We ran ωB97M-V//PBE0-D3(BJ) on the gas-phase reaction RhF → Rh + F (remark: not checked against measurements; spin-orbit coupling is treated only roughly; spin-contaminated; a ground state's spin is unsure; the program warned about an electronic state) and found that its ΔH_diss(298 K) of the bond is 410.7 kJ/mol, its reaction free energy at 298 K and 1 bar is 381 kJ/mol, its reaction free energy at 500 K and 1 bar is 360 kJ/mol and its reaction free energy at 700 K and 1 bar is 340 kJ/mol.
When an In atom (bonded to 5 O at 2.04 to 2.34 Å) in amorphous phase of In-Ga-Zn-O with 3:1:2 cation stoichiometry (pristine, quenched model 7) is calculated with HSE06 on r2SCAN geometries (remark: such values missed their lab check, which had only other elements; a learned potential made the glass), the ¹¹⁵In C_Q is -404 MHz.
When the PF₂* → PF* + F* step on the Ni-terminated δ-Ni₂Si(100) slab (axes b < a < c) is calculated with optB88-vdW//rev-vdW-DF2 (remark: the same calculation in rev-vdW-DF2 missed its lab check), the activation energy from the adsorbed reactant is 0.93 eV.
We ran PBEsol on Cu self-diffusion along the coincidence interface of Cu(111) with N-terminated TiN(111) (periodic interface cell with 4:3 surface cells, 30° between the lattices, TiN strain -2.4% × -2.4%) (remark: the same calculation in r2SCAN missed its lab check; an idealized interface; may depend on the cell's width) and found that its activation energy for diffusion along [-101] (including any defect formation energy) is 1.02 eV, its activation energy for diffusion along [1-21] (including any defect formation energy) is 1.02 eV and its change in diffusion activation energy from bulk to boundary (direction of lowest activation energy) is -1.05 eV.
We ran PBEsol + Boltzmann transport with electron-phonon scattering on intermetallic Li₂CdSn (space group Fm-3m) (remark: the same calculation in r2SCAN missed its lab check; the lattice has imaginary phonons at 295 K in one or more functionals) and found that its phonon contribution to the electrical resistivity at 295 K is 18.2 uOhm cm and its electron mean free path λ at 295 K, from the ρλ product and the phonon-limited resistivity is 6.39 nm.
When a freestanding HfO₂ membrane with (110) faces and 8 cation layers, derived from the polar oIII polymorph (Pca2_1) (bulk P along [001], HF surface density of 1 per 36 Å² on each of the two faces) is calculated with r2SCAN+rVV10 (remark: the same calculation in HSE06 missed its lab check; sensitive to the arrangement of H; the k-mesh can miss a band edge), the ionization energy from the bulk VBM averaged over both surfaces is 7.65 eV.
When the gas-phase reaction GeH3(vinyl) → GeH4 + C2H2 is calculated with r2SCAN-D4//PBE0-D3(BJ) (remark: not checked against measurements), the ΔH(298 K) of reaction is 168.0 kJ/mol.
We ran r2SCAN on a Sb_Cu center in red copper oxide (space group Pn-3m) and found that its shortest Sb–O bond length, q = +2 is 2.17 Å, its magnitude of the Sb displacement from its lattice site for defect charge +2 is 0.01 Å, its shortest Sb–O bond length, q = +1 is 2.19 Å, its magnitude of the Sb displacement from its lattice site for defect charge +1 is 0.01 Å, its shortest Sb–O bond length, q = 0 is 2.23 Å and its magnitude of the Sb displacement from its lattice site for defect charge 0 is 0.00 Å.
When the ruthenium growth reaction RuF₅(gas) + 5/2 SiH(CH₃)₃(gas) → Ru(solid) + 5/2 SiF(CH₃)₃(gas) + 5/2 HF(gas) is calculated with r2SCAN+rVV10//rev-vdW-DF2 (remark: this method missed its lab check, putting depositions too far uphill), the electronic energy of reaction is -7.72 eV, the ΔG_rxn (200 °C, each gas at 1 bar) is -8.39 eV, the ΔG_rxn (300 °C, each gas at 1 bar) is -8.55 eV and the ΔG_rxn (400 °C, each gas at 1 bar) is -8.72 eV.
When an O vacancy in amorphous InGaZnO4 of low density (5.24 g/cm³) (168-atom sample no. 5, Fermi level at the conduction band minimum, against ½O2) is calculated with HSE06 (relaxed in HSE06) (remark: a learned potential made the glass; not checked against measurements; corrected for the glass's own relaxation), the defect formation energy at the lowest-energy site, q = +2 is 2.12 eV.
When gaseous CF3CH2CF3 (name: 1,1,1,3,3,3-hexafluoropropane) is calculated with PBE0-D3(BJ)//ωB97X-D3(BJ) (remark: not checked against measurements; the ion is at best metastable), the adiabatic electron affinity including structural rearrangement of the anion is -0.40 eV and the vertical detachment energy of the rearranged anion is 3.38 eV.
When the isolated neutral Hf–Pt diatomic system (lowest-lying state found, central collision (b = 0), energy in the centre-of-mass frame) is calculated with scalar-relativistic MP2 (remark: not checked against measurements; lacks spin-orbit coupling, which matters here; far from CCSD(T), as second order isn't enough), the minimum interatomic separation R_min in a collision at 1 eV is 1.710 Å, the minimum interatomic separation R_min in a collision at 3 eV is 1.673 Å and the minimum interatomic separation R_min in a collision at 10 eV is 1.577 Å.